Computed values

Q: What does TPSS give for Sn5Si6 (C2/c) (P = 8 GPa)?
A: The average volume per atom is 19.5 Å³ per atom.

Q: What does r²SCAN give for In3NAsSb (P3m1)?
A: The average volume per atom is 25.8 Å³ per atom.